Computed values

We ran PET-OMat-S (machine-learned potential) on FePdN2 [I-42d] and found that its lowest optical phonon frequency at Γ (imaginary shown as negative) is -31.73 cm⁻¹.

We ran PET-OMat-S (machine-learned potential) on Ti2ZnGa [P4/mmm] and found that its lowest optical phonon frequency at Γ (imaginary shown as negative) is 146.5 cm⁻¹.

When Cd2HgS2Te [I-4m2] is calculated with PET-OMat-S (machine-learned potential), the lowest optical phonon frequency at Γ (imaginary shown as negative) is 33.63 cm⁻¹.

When Al2TaC2 [Immm] is calculated with PBEsol, the lowest optical phonon frequency at Γ (imaginary shown as negative) is 124.5 cm⁻¹.

When Fe2PtNi4 [Imm2] is calculated with EAM (force field), the lowest optical phonon frequency at Γ (imaginary shown as negative) is 49.25 cm⁻¹.

We ran PET-OMat-S (machine-learned potential) on Fe3Pt4In [Pmmm] and found that its lowest optical phonon frequency at Γ (imaginary shown as negative) is 58.56 cm⁻¹.

When Ga2TeSe [P63mc] (biaxially strained by +1.6% in the (0001) plane) is calculated with LDA, the lowest optical phonon frequency at Γ (imaginary shown as negative) is 18.63 cm⁻¹.

We ran PET-MAD-S 1.6 (machine-learned potential) on TiRhCuSn [F-43m] and found that its lowest optical phonon frequency at Γ (imaginary shown as negative) is 116.5 cm⁻¹.